Calculated properties

Task: estimate the r2SCAN on r2SCAN+rVV10 geometries result for the reaction Nb-O + H2S → Nb-SH + H-O of one molecule with one Nb-O bond in amorphous phase of Nb₂O₅ (attack on the Nb of an NbO5 unit at one 3.39 Å bond chosen for a low saddle point, leaving O shared by 2 Nb at 113° and 134° to that bond) (remark: the same calculation in r2SCAN+rVV10 missed its lab check on reaction energies; a learned potential made the glass; other bonds change too; the search is unsure in glasses with a metal; the attacked bond doesn't fully break; counted from a lower form of the glass).
Answer: E(product) − E(empty glass) − E(free molecule) -0.16 eV

Q: What does harmonic transition-state theory on r2SCAN+rVV10//rev-vdW-DF2 give for the reaction NiCp(NO)* → Ni(Cp)* + NO* on Si-terminated NiSi2(111) precovered with 7.8 Cl per nm² (supercell area of 1.15 nm²) (remark: the same calculation in rev-vdW-DF2 missed its lab check on clean surfaces' barriers; the surface itself rearranges; the layer rearranges into a higher form than its reference, and a lower one may exist; any barrier to entering the layer is left out; only an estimate, as no saddle converged; may be too fast, as any rise to the separated fragments isn't counted)?
A: The log₁₀ of the reaction probability per gas-surface collision at 300 °C, without blocking by the layer is -10.1.

Task: estimate the optB88-vdW//rev-vdW-DF2 result for the reaction PtO(MeCp)* → Pt(MeCp)* + O* on Pt(111) (remark: this method puts whole depositions too far uphill; an adsorbate's ring lies on the surface, and has nearly left its metal).
Answer: reaction energy with each species adsorbed separately -0.41 eV

Q: What does LAK on r2SCAN geometries give for an O atom (of a hydroxyl; neighbours Ga at 2.06 Å (which has 5 O), In at 2.24 Å (4 O), In at 2.30 Å (5 O); H at 0.977 Å; 0.98 Å from the defect) at interstitial H (charge -1; as a hydroxyl; nearest metals Ga at 2.6 Å, In at 2.7 Å, In at 2.9 Å, In at 2.9 Å and Ga at 2.9 Å) in amorphous ternary oxide containing indium and gallium in a mole ratio of 1 to 1 (remark: such values missed their lab check; a learned potential made the glass; metals trap two of the electrons, and in HSE06 such forms are almost never as stable as charge +1)?
A: The C_Q(¹⁷O) is -6.54 MHz and the electric field gradient asymmetry parameter is 0.17.

Q: What does DD-PBE0 on HSE06 geometries give for Mg on Ga's site next to Mg on Ga's site in β-Ga2O3 [C2/m] (charge 0, spin 1, on the Ga site with 4 O at a mean 1.84 Å and the Ga site with 6 O at a mean 2.00 Å, about C1 symmetry, nucleus: Ga with 4 O at 1.81 to 1.90 Å, 4.82 Å from the atom with the most spin)?
A: The ⁶⁹Ga quadrupole coupling constant is 29.9 MHz and the integrated spin magnetization in the atom's Voronoi volume is -0.006 electrons.

Task: estimate the optB88-vdW on rev-vdW-DF2 geometries result for an ordered monolayer of the amine C10H6F17N (R-NH2 → RNH2*, R = 1H,1H,2H,2H-perfluorodecyl) on bare (110) surface of RuAl (molecular coverage 3.19 nm⁻², 2 per periodic cell) (remark: not checked against measurements; r2SCAN+rVV10's magnetism here may be an artefact).
Answer: energy change per molecule on reaction of the gas with the uncoated surface (negative if energy is released) -2.25 eV

Q: What does r2SCAN+rVV10 give for Mo(CO)₆ adsorbed at a hydroxylated wurtzite ZnO(0001) surface bearing 5.6 OH in bridging sites per nm² (intact molecule, surface coverage 0.92 nm^-2) (remark: the slab has an unscreened polarization field; a bond of the surface opens)?
A: The energy cost of deforming the surface to its adsorbed geometry is 3.21 eV, the deformation energy of the adsorbate is 2.67 eV, the adsorbate-slab interaction energy, excluding deformation energies is -7.38 eV and the nonlocal dispersion contribution to the adsorption energy is -0.59 eV.

Q: What does HSE06 (partly with r2SCAN force constants) + T-matrix and Boltzmann transport give for a Tiᵢ center in zinc-blende boron monophosphide (defect charge +1, spin moment 3 μB, concentration 1·10²⁰ cm⁻³, neglecting scattering by free electrons and holes) (remark: the same calculation in r2SCAN missed its lab check on dopants that give free carriers; leaves out scattering by the defect's spin or reorientation)?
A: The κL (300 K, massless defect, IFC perturbation only) is 270 W/m-K.